Calculated properties

SevenNet-l3i5 (machine-learned potential) predicts that an atomically thin sheet of Ga4TeSeS2 has a lowest optical phonon frequency at Γ (imaginary shown as negative) of 44.09 cm^-1.